Computed values

According to HSE06 ΔSCF on r2SCAN+rVV10 geometries, a C atom (in C10H24N3W; bonded to 3 H and C; 4.8 Å above the adsorbate-free surface's top heavy atom; one of 3 alike) of the adsorbed product of the step O-H* + W(NtBu)2(NMe2)2 → O-W(NtBu)2(NMe2)* + HNMe2 on hydroxylated monoclinic HfO2(-111), with 2.3 terminal OH and 2.3 bridging OH per nm² (coverage 0.76 per nm²) (remark: its lab check passed, but had no case like this; the product may have lower forms) has a core-level C 1s binding energy (from the vacuum level of the adsorbate-free surface, calibrated to one measured line) of 290.06 eV. At the PBEsol ΔSCF on r2SCAN+rVV10 geometries level, a C atom (in a molecule with no bond to the surface; bonded to H, 2 C and Hf; one of 5 alike) of intact adsorbed HfCp(NMe2)3 on Si3N4(0001) (β phase, NH2: 6.0 nm⁻², NH: 6.0 nm⁻²) (surface concentration Γ = 0.67 nm⁻²) (remark: its lab check passed, but had no case like this) shows a core-level C 1s binding energy (from the vacuum level of the adsorbate-free surface, calibrated to one measured line) of 289.19 eV.